VCrS4 (P-6m2), on the lattice of MoCrS4 by rVV10 → average nearest-neighbor distance 2.350 Å, average of the 6 shortest interatomic distances from the V site 2.366 Å
HfWTi₂C₄ (C2/m, monoclinic), +3.6% shear strain between [100] and [010] by DFT (PBE) → average nearest-neighbor distance 2.162 Å, smallest first-neighbour distance of tungsten 2.171 Å, longest W bond length in the first coordination shell 2.233 Å
B1 zinc oxide by DFT (r2SCAN) (remark: doubtful) → average nearest-neighbor distance 2.139 Å, average of the 6 shortest interatomic distances from the Zn site 2.139 Å
Pd2Ge (Pnma), on the lattice of Ni2Ge by DFT (PBE) → average nearest-neighbor distance 2.382 Å, average of the 13 shortest interatomic distances from the Pd site 2.629 Å
WReO₆, freestanding sheet by DFT (PBEsol) → average nearest-neighbor distance 1.810 Å, separation of the outermost nuclei along the surface normal 6.275 Å, cell parameter a 3.744 Å, lattice parameter b 3.766 Å, average of the 5 shortest interatomic distances from the Re site 1.866 Å
Zn₃GeO₄ (Cm, monoclinic), on the lattice of Sn3GeO4 by rev-vdW-DF2 → average nearest-neighbor distance 1.966 Å, average of the 4 shortest interatomic distances from the Zn site 2.128 Å
kyawthuite (bismuth antimonate), +1.2% shear strain between [010] and [001] by DFT (PBEsol) → average nearest-neighbor distance 2.022 Å, smallest first-neighbour distance of oxygen 1.966 Å, longest O bond length in the first coordination shell 2.315 Å
LiAgCl2 (R-3m), +1.6% uniaxial strain along [1-100], other dimensions held by DFT (PBEsol) → average nearest-neighbor distance 2.615 Å, smallest first-neighbour distance of silver 2.724 Å, longest Ag bond length in the first coordination shell 2.732 Å
Li₃Al₂ (R3̄m, rhombohedral), +3.6% biaxial strain in the (11-20) plane, other dimensions held by DFT (r2SCAN) → average nearest-neighbor distance 2.750 Å, smallest first-neighbour distance of aluminum 2.712 Å, longest Al bond length in the first coordination shell 3.342 Å
Pt₂GaBi (Pmmn, orthorhombic), -3% biaxial strain in the (001) plane, other dimensions held by DFT (PBEsol) → average nearest-neighbor distance 2.567 Å, smallest first-neighbour distance of platinum 2.497 Å, longest Pt bond length in the first coordination shell 2.877 Å
Pb₃Zn₃S₅Se (P3m1, trigonal), on the lattice of Hg3Zn3S5Se by DFT (PBEsol) → average nearest-neighbor distance 2.415 Å, average of the 4 shortest interatomic distances from the Pb site 2.691 Å
zinc chloride (ZnCl₂), freestanding sheet, on the lattice of NiCl2 by DFT (PBEsol) → average nearest-neighbor distance 2.422 Å, separation of the outermost nuclei along the surface normal 2.809 Å, average of the 6 shortest interatomic distances from the Zn site 2.422 Å
hafnium disulfide (HfS₂), freestanding sheet, -1% uniaxial strain along a shortest lattice vector by DFT (PBE) → average nearest-neighbor distance 2.550 Å, separation of the outermost nuclei along the surface normal 2.904 Å, smallest first-neighbour distance of hafnium 2.550 Å, longest Hf bond length in the first coordination shell 2.558 Å, resulting in-plane strain in the transverse direction 0.184 %
In5GaSe6, sheet, +1% biaxial strain in its plane by DFT (PBEsol) → average nearest-neighbor distance 2.599 Å, separation of the outermost nuclei along the surface normal 5.375 Å, smallest first-neighbour distance of gallium 2.478 Å, longest Ga bond length in the first coordination shell 2.616 Å
WTiMo₂Te₈ (Pmm2, orthorhombic), +1.5% uniaxial strain along [100], other dimensions held by rev-vdW-DF2 → average nearest-neighbor distance 2.744 Å, smallest first-neighbour distance of titanium 2.754 Å, longest Ti bond length in the first coordination shell 2.799 Å
indium disilicate (In₂Si₂O₇) (C2/m, monoclinic), on the lattice of Y2Si2O7 by DFT (PBEsol) → average nearest-neighbor distance 1.754 Å, average of the 6 shortest interatomic distances from the In site 2.240 Å